Simulation summary

Cl6MnSc (C2, no. 5)
functional: r2SCAN+U+rVV10 shifted to the HSE06 gap
theoretical absorption edge offset above Eg: 0.17 eV
direct absorption onset at α = 10 μm⁻¹: 2.54 eV
direct absorption coefficient at 589 nm: 0.00 per μm
limiting efficiency of a 0.5-micrometre-thick solar cell based on the direct absorption spectrum: 17.6 %

Ag2NiS6Ti2 (P-31m, no. 162)
functional: r2SCAN shifted to the HSE06 gap
theoretical absorption edge offset above Eg: 0.36 eV
direct absorption onset at α = 10 μm⁻¹: 1.63 eV
direct absorption coefficient at 589 nm: 30 per μm
limiting efficiency of a 0.5-micrometre-thick solar cell based on the direct absorption spectrum: 22.4 %

Ba4Co3GdO12 (Cm, no. 8)
functional: r2SCAN+U shifted to the HSE06 gap
theoretical absorption edge offset above Eg: 0.21 eV
direct absorption onset at α = 10 μm⁻¹: 2.28 eV
direct absorption coefficient at 589 nm: 4.2 per μm
limiting efficiency of a 0.5-micrometre-thick solar cell based on the direct absorption spectrum: 20.3 %

Cd2MgSe3 (Imm2, no. 44)
functional: r2SCAN+rVV10 shifted to the HSE06 gap
theoretical absorption edge offset above Eg: 0.05 eV
direct absorption onset at α = 10 μm⁻¹: 3.39 eV
direct absorption coefficient at 589 nm: 0.00 per μm
limiting efficiency of a 0.5-micrometre-thick solar cell based on the direct absorption spectrum: 17.7 %

Li3ReO4 (P2/c)
functional: r2SCAN shifted to the HSE06 gap
theoretical absorption edge offset above Eg: 0.22 eV
direct absorption onset at α = 10 μm⁻¹: 2.32 eV
direct absorption coefficient at 589 nm: 1.3 per μm
limiting efficiency of a 0.5-micrometre-thick solar cell based on the direct absorption spectrum: 24.1 %

C11H9Cl2NO5 (P-1)
functional: r2SCAN+rVV10 shifted to the HSE06 gap
theoretical absorption edge offset above Eg: 0.00 eV
direct absorption onset at α = 10 μm⁻¹: 2.40 eV
direct absorption coefficient at 589 nm: 0.00 per μm
limiting efficiency of a 0.5-micrometre-thick solar cell based on the direct absorption spectrum: 10.5 %

Br2IZn (P1, no. 1)
functional: r2SCAN+rVV10 shifted to the HSE06 gap
theoretical absorption edge offset above Eg: 0.35 eV
direct absorption onset at α = 10 μm⁻¹: 3.71 eV
direct absorption coefficient at 589 nm: 0.00 per μm
limiting efficiency of a 0.5-micrometre-thick solar cell based on the direct absorption spectrum: 2.9 %

DyN6Tb5 (C2/m, no. 12)
functional: r2SCAN shifted to the HSE06 gap
remark: 4f levels left out
theoretical absorption edge offset above Eg: 0.37 eV
direct absorption onset at α = 10 μm⁻¹: 1.24 eV
direct absorption coefficient at 589 nm: 22 per μm
limiting efficiency of a 0.5-micrometre-thick solar cell based on the direct absorption spectrum: 19.4 %

CaFeO14P4V (P1, no. 1)
functional: r2SCAN+U shifted to the HSE06 gap
theoretical absorption edge offset above Eg: 0.09 eV
direct absorption onset at α = 10 μm⁻¹: 4.64 eV
direct absorption coefficient at 589 nm: 0.00 per μm
limiting efficiency of a 0.5-micrometre-thick solar cell based on the direct absorption spectrum: 6.4 %

Fr2I4Se (I4/mmm, no. 139)
functional: r2SCAN+rVV10 shifted to the HSE06 gap
theoretical absorption edge offset above Eg: 0.53 eV
direct absorption onset at α = 10 μm⁻¹: 3.00 eV
direct absorption coefficient at 589 nm: 0.00 per μm
limiting efficiency of a 0.5-micrometre-thick solar cell based on the direct absorption spectrum: 5.8 %

AgAs2CsSi (Cmme, no. 67)
functional: r2SCAN+rVV10 shifted to the HSE06 gap
theoretical absorption edge offset above Eg: 0.02 eV
direct absorption onset at α = 10 μm⁻¹: 2.27 eV
direct absorption coefficient at 589 nm: 6.0 per μm
limiting efficiency of a 0.5-micrometre-thick solar cell based on the direct absorption spectrum: 31.6 %

Rb3Na2CuP2 (P63/mmc)
functional: r2SCAN+rVV10 shifted to the HSE06 gap
theoretical absorption edge offset above Eg: 0.58 eV
direct absorption onset at α = 10 μm⁻¹: 2.22 eV
direct absorption coefficient at 589 nm: 6.2 per μm
limiting efficiency of a 0.5-micrometre-thick solar cell based on the direct absorption spectrum: 20.0 %

β-MnO2 (P42/mnm)
functional: r2SCAN+U shifted to the HSE06 gap
theoretical absorption edge offset above Eg: 0.55 eV
direct absorption onset at α = 10 μm⁻¹: 2.47 eV
direct absorption coefficient at 589 nm: 0.23 per μm
limiting efficiency of a 0.5-micrometre-thick solar cell based on the direct absorption spectrum: 13.7 %

Al2Po3 (Imm2)
functional: r2SCAN shifted to the HSE06 gap + SOC
theoretical absorption edge offset above Eg: 0.28 eV
direct absorption onset at α = 10 μm⁻¹: 1.85 eV
direct absorption coefficient at 589 nm: 18 per μm
limiting efficiency of a 0.5-micrometre-thick solar cell based on the direct absorption spectrum: 7.1 %

F12Rb5Ti2 (P1, no. 1)
functional: r2SCAN+U shifted to the HSE06 gap
theoretical absorption edge offset above Eg: 4.76 eV
direct absorption onset at α = 10 μm⁻¹: 7.17 eV
direct absorption coefficient at 589 nm: 0.00 per μm
limiting efficiency of a 0.5-micrometre-thick solar cell based on the direct absorption spectrum: 1.2 %

AuS3SeSn2 (R-3m, no. 166)
functional: r2SCAN+rVV10 shifted to the HSE06 gap
theoretical absorption edge offset above Eg: 0.84 eV
direct absorption onset at α = 10 μm⁻¹: 1.99 eV
direct absorption coefficient at 589 nm: 15 per μm
limiting efficiency of a 0.5-micrometre-thick solar cell based on the direct absorption spectrum: 6.7 %

AuInTe2 (I-42m, no. 121)
functional: r2SCAN+rVV10 shifted to the HSE06 gap
theoretical absorption edge offset above Eg: 0.29 eV
direct absorption onset at α = 10 μm⁻¹: 2.55 eV
direct absorption coefficient at 589 nm: 0.93 per μm
limiting efficiency of a 0.5-micrometre-thick solar cell based on the direct absorption spectrum: 18.4 %

Po2PtRb2 (Immm, no. 71)
functional: r2SCAN+rVV10 shifted to the HSE06 gap
theoretical absorption edge offset above Eg: 0.92 eV
direct absorption onset at α = 10 μm⁻¹: 2.20 eV
direct absorption coefficient at 589 nm: 2.2 per μm
limiting efficiency of a 0.5-micrometre-thick solar cell based on the direct absorption spectrum: 10.4 %

Y4Te3S4 (C2/m)
functional: r2SCAN+rVV10 shifted to the HSE06 gap
theoretical absorption edge offset above Eg: 0.02 eV
direct absorption onset at α = 10 μm⁻¹: 2.26 eV
direct absorption coefficient at 589 nm: 1.1 per μm
limiting efficiency of a 0.5-micrometre-thick solar cell based on the direct absorption spectrum: 20.1 %

HgO8Ru2Tl (C2/m, no. 12)
functional: r2SCAN shifted to the HSE06 gap
theoretical absorption edge offset above Eg: 0.17 eV
direct absorption onset at α = 10 μm⁻¹: 0.60 eV
direct absorption coefficient at 589 nm: 19 per μm
limiting efficiency of a 0.5-micrometre-thick solar cell based on the direct absorption spectrum: 7.8 %

AgS2V (P-6m2, no. 187)
functional: r2SCAN shifted to the HSE06 gap
theoretical absorption edge offset above Eg: 0.16 eV
direct absorption onset at α = 10 μm⁻¹: 0.92 eV
direct absorption coefficient at 589 nm: 32 per μm
limiting efficiency of a 0.5-micrometre-thick solar cell based on the direct absorption spectrum: 10.0 %

S4ScTa (P2/m, no. 10)
functional: r2SCAN+rVV10 shifted to the HSE06 gap
theoretical absorption edge offset above Eg: 0.12 eV
direct absorption onset at α = 10 μm⁻¹: 2.05 eV
direct absorption coefficient at 589 nm: 14 per μm
limiting efficiency of a 0.5-micrometre-thick solar cell based on the direct absorption spectrum: 21.5 %

NaTlCo2Cl8 (P-1)
functional: r2SCAN+U+rVV10 shifted to the HSE06 gap
theoretical absorption edge offset above Eg: 0.04 eV
direct absorption onset at α = 10 μm⁻¹: 2.78 eV
direct absorption coefficient at 589 nm: 0.00 per μm
limiting efficiency of a 0.5-micrometre-thick solar cell based on the direct absorption spectrum: 14.3 %

CuMn2O6 (P-31m, no. 162)
functional: r2SCAN+U+rVV10 shifted to the HSE06 gap
theoretical absorption edge offset above Eg: 0.19 eV
direct absorption onset at α = 10 μm⁻¹: 1.72 eV
direct absorption coefficient at 589 nm: 13 per μm
limiting efficiency of a 0.5-micrometre-thick solar cell based on the direct absorption spectrum: 27.2 %